First-principles data

Formula & Symmetry & Case & Functional & Remark & Result & experiment \\
\hline
kesterite CZTS & - & Cl substituting for S (Cl$_{\mathrm{S}}$), 12.5% Cl-doped & GGA-PBEsol & - & lattice constant a 5.423 Å; lattice constant c 10.93 Å; mean distance from the doped site to its 4 nearest neighbours 2.590 Å; change in volume per atom 3.040 % & - \\
(100)-oriented IrLaSi$_{3}$ surface & I4mm & 8.5 Å thin film & GGA-PBEsol & - & calculated band gap 0.00 eV & bulk IrLaSi3 (I4mm): band gap = 0 eV (a metal, no gap) \\
(110)-oriented LaSO surface & Cmce & 8.0 Å thin film & PBEsol+D3(BJ) & doubtful: it includes the strain energy of another functional's geometry & surface energy 1.30 J/m² & - \\
manganese sulfide & R$\bar{3}$m & - & GGA-PBEsol & - & largest spin moment on one atom 3.974 μB & MnS (α, Fm-3m): ordered moment = 5 μB (for Mn, 4.2 K) \\
HfTaN2 & P-6m2 & (11-20) surface, 7.5 Å film & GGA-PBEsol & - & work function 4.17 eV & - \\
Ge$_{4}$Se$_{3}$S & - & nanosheet & WC & - & electron affinity 3.52 eV & - \\
tantalum carbide & P3m1 & neutral vacancy on the Ta sublattice (V$_{\mathrm{Ta}}$) (site 1 of 5), 30-atom host supercell, C-rich regime & LAK & doubtful: it includes the strain energy of another functional's geometry & defect formation energy 3.25 eV & - \\
(10$\bar{1}$0)-oriented AgLi surface & P6$_{3}$/mmc & 7.6 Å thin film & revPBE & - & density of states within about 0.2 eV of the Fermi level 0.314 states/eV per atom & - \\